First-principles data

1. Zn4RuSc2 (No. 129), Zr atom occupying a Sc lattice site (ZrSc) (10-fold site), 1 of 8 replaced: r²SCAN lattice constant a 6.745 Å, lattice constant c 4.950 Å, mean distance from the doped site to its 10 nearest neighbours 2.743 Å, change in volume per atom 0.582 %
2. Ti2PdSi2 (C2/m), As substituting for Si (next to 3 Pd, 1 Si and 5 Ti), 1 in 12: SG4 density of states within about 0.4 eV of the Fermi level 0.607 states/eV per atom
3. Bi2Sr3O(110) (No. 63), film thickness 11.3 Å: GGA-PBEsol (remark: doubtful) density of states within about 0.2 eV of the Fermi level 0.174 states/eV per atom
4. NiPt3(11-20) (No. 166), film thickness 4.1 Å: HSE03 density of states within about 0.2 eV of the Fermi level 0.343 states/eV per atom, spin polarisation near the Fermi level -30.68 %, largest spin moment on one atom 1.383 μB
5. ordered Ta0.6Nb0.4C(010) (No. 71), film thickness 8.9 Å: r²SCAN theoretical band gap 0.0 eV
6. B4PAsSb2(11-20) (No. 160), film thickness 7.0 Å: vdW-DF2 electron affinity 4.8 eV
7. V2MgO2F8 (No. 12), freestanding sheet, 3 ML: r2SCAN+rVV10 theoretical band gap 3.8 eV
8. MgHg2ZnS4 (R3m): HSE formation energy -0.7 eV per atom
9. Fe6BSi2 (No. 157): r²SCAN density of states within about 0.4 eV of the Fermi level 0.421 states/eV per atom, spin polarisation near the Fermi level -54.06 %, largest spin moment on one atom 2.487 μB
10. Pt4V (No. 87): AM05 density of states within about 0.2 eV of the Fermi level 1.222 states/eV per atom
11. NpOI (P4/nmm): sX-LDA largest spin moment on one atom 3.990 μB
12. ordered Na0.5Li1.5MnBr2Cl2 (No. 6): PBEsol+DMFT largest lasting moment of a d shell in the paramagnet 4.872 μB, largest instantaneous moment of a d shell 4.885 μB
13. Zn2Lu(110) (No. 74), film thickness 9.1 Å: HISS work function 3.5 eV
14. zircon-type VBiO4(100), film thickness 7.3 Å: SG4 ionization potential 7.3 eV
15. Pt3VS3Se5 (No. 8), freestanding sheet, 1L nanosheet: rVV10 cleavage energy 0.5 J/m²
16. Mo2La2C3(010) (No. 12), film thickness 6.9 Å: r²SCAN density of states within about 0.2 eV of the Fermi level 0.622 states/eV per atom
17. TaCaNO2(100) (No. 140), film thickness 5.4 Å: MACE-MPA-0 (machine-learned potential) surface energy 0.9 J/m²
18. MnRuSr4O8 (No. 65): GGA-PBEsol (remark: not the ground state) density of states within about 0.4 eV of the Fermi level 0.315 states/eV per atom, spin polarisation near the Fermi level -49.84 %, largest spin moment on one atom 2.416 μB
19. Mo8WNb2(001) (No. 12), film thickness 20.4 Å: PET-MAD-S 1.6 (machine-learned potential) surface energy 3.1 J/m²
20. YbCuAl2 (C2/m), neutral Cu vacancy (site 2 of 2), 36-atom cell, from the pure elements: GGA-PBEsol formation energy 1.0 eV
21. H2CuSe2O6 (No. 14), Al atom occupying a Cu lattice site (AlCu), 1 of 4 replaced: GGA-PBEsol (remark: not the ground state) substitution energy -5.5 eV
22. InSnAuSe3 (No. 63): DFT-LDA mean electron effective mass 0.21 electron masses
23. Ga2Mg6N(111) (No. 225), film thickness 19.8 Å: MS-PBEl work function 3.8 eV
24. TiGe(001) (No. 63), film thickness 5.5 Å: r²SCAN mean distance to the nearest neighbour 2.544 Å, distance between the film's outermost nuclei 4.049 Å, shortest distance between two atoms 2.525 Å
25. ordered Hg0.4Zn0.6S0.8Se0.2(100) (No. 119), film thickness 5.9 Å: HSE theoretical smallest direct gap 2.264 eV
26. Cu8Sb (I4/mmm): PET-MAD-S 1.6 (machine-learned potential) formation energy 0.1 eV per atom
27. Sc8As3PSe4 (No. 166), S atom occupying a Se lattice site (SSe) (site 1 of 2), 1 of 8 replaced: DFT-LDA (remark: doubtful: it includes the strain energy of another functional's geometry) substitution energy -0.6 eV
28. NiIrBaAs2 (No. 119): r2SCAN+rVV10 formation energy -0.7 eV per atom
29. BiLa3Se2 (No. 164), Te atom occupying a Se lattice site (TeSe), 1 of 8 replaced: rVV10 density of states within about 0.4 eV of the Fermi level 0.553 states/eV per atom
30. CaPt2Ga2 (I4/mmm), (100) surface, 8.2 Å film: MS-B86bl (remark: doubtful: it includes the strain energy of another functional's geometry) surface energy 1.1 J/m²
31. NaLuS2 (R-3m): HSE lattice constant a 3.900 Å, lattice constant c 19.92 Å, density 4.975 g/cm³, mean distance to the nearest neighbour 2.750 Å, mean distance from S to its 6 nearest neighbours 2.801 Å [experimental value: a = 3.885, c = 19.87 Å (α-NaFeO2 type, X-ray diffraction)]
32. ordered K0.5Na0.5GeAs (No. 156): HSE03 theoretical band gap 0.8 eV